First-principles data

At the DD-PBE0 level, an H interstitial in amorphous In-Ga-Sn-Zn-O with atomic ratio In:Ga:Sn:Zn = 2:1:1:2 (remark: a learned potential made the glass; not checked against measurements; some of its traps are shallow in r2SCAN, and may ionise in a larger cell) shows a spread (1σ) of the +1/-1 defect transition level over sites of 0.22 eV and a std. dev. of ε(+1/-1) across sites, each charge state taken after any hop to lower energy of 0.23 eV.
At the HSE06 (relaxed in HSE06) level, interstitial H in amorphous In2O3 (in cells of 150 atoms) (remark: a learned potential made the glass; not checked against measurements; the RPA puts such levels lower in energy; some of its traps are shallow in r2SCAN, and may ionise in a larger cell) shows a spread (1σ) of the +1/-1 defect transition level over sites of 0.34 eV and a std. dev. of ε(+1/-1) across sites, each charge state taken after any hop to lower energy of 0.33 eV.
According to HSE06 (relaxed in HSE06), vacant O site in amorphous Ga–Sn oxide (Ga:Sn = 1:1) (remark: a learned potential made the glass; not checked against measurements; the RPA puts such levels lower in energy; some of its traps are shallow in r2SCAN, and may ionise in a larger cell; at some sites another trap is over 1 eV lower) has a spread (1σ) of the +2/0 defect transition level over sites of 0.56 eV, a std. dev. of ε(+2/0) across sites, each charge state taken after any hop to lower energy of 0.58 eV and a standard deviation over sites of the +2/0 transition level, both charges at one site of 0.47 eV.
At the HSE level, interstitial hydrogen in amorphous tin zinc oxide (Sn:Zn = 1:1) (remark: a learned potential made the glass; not checked against measurements; the RPA puts such levels lower in energy; some of its traps are shallow in r2SCAN, and may ionise in a larger cell) shows a spread (1σ) of the +1/-1 defect transition level over sites of 0.26 eV and a std. dev. of ε(+1/-1) across sites, each charge state taken after any hop to lower energy of 0.25 eV.